trigonal Ca3Ga3NbSi2O14 (P321) was studied in r2SCAN, where its main component V_zz of the EFG tensor at Si equals -2.93 ×10²¹ V/m² and its asymmetry parameter of the electric field gradient at Si equals 0.00.

Within r2SCAN, Y4Co3Al16 (P4/mmm) is found to have an yttrium 4d occupation number per atom of 2.6, an occupied Y 4d band centre relative to E_F of -2.53 eV, a cobalt 3d occupation number per atom of 8.1, an occupied Co 3d band centre relative to E_F of -1.81 eV, an aluminum 3p occupation number per atom of 2.1 and an occupied Al 3p band centre relative to E_F of -3.26 eV.

monoclinic RbPuP2S7 (P2_1/c) was studied in r2SCAN, where its average partial charge on rubidium by Bader partitioning equals 0.86 e, its average partial charge on plutonium by Bader partitioning equals 1.89 e, its average partial charge on phosphorus by Bader partitioning equals 1.64 e and its average partial charge on sulfur by Bader partitioning equals -0.86 e.

Within r2SCAN, TmCuSi (P63/mmc) is found to have a DOS at E_F of 0.35 per eV per atom.